a free-standing (001) film of 6 cation layers cut from polar orthorhombic (Pca21) ZrO2, polar axis c, with 1 × (F⁻ added on the positive face and O replaced by F on the negative face) per 27 Å² cell by PBEsol on r2SCAN+rVV10 geometries (remark: not checked against measurements; rough, as the bare film leaves this phase) => energy change ΔE on adding charges to the faces of the bare film by uptake of HF and loss of H2O (per pair, negative when favoured) -1.994 eV
free-standing (001) slab of tetragonal (P42/nmc) HfO2 with 6 cation layers, indexed in a 3.6 × 3.6 × 5.2 Å basis, double-sided H2O adsorption, 2 per side per 25 Å² cell by r2SCAN on r2SCAN+rVV10 geometries (remark: the same calculation in r2SCAN+rVV10 missed its lab check; the film left that phase as it relaxed, and what it became depends on the search) => ΔE per adsorbed H2O with respect to the clean film (negative when adsorption is favored) -1.549 eV
free-standing (011) slab of polar orthorhombic (Pca21) Hf0.5Zr0.5O2 with 8 cation layers, [001] polar axis, Hf and Zr on alternating atomic planes, NH3 adsorbed on both surfaces at 3 per 37 Å² each by r2SCAN+rVV10 (remark: not checked against measurements; includes the effect of the field from its faces' net charge; rough, as the bare film leaves this phase) => ΔE per adsorbed NH3 with respect to the clean film (negative when adsorption is favored) -0.867 eV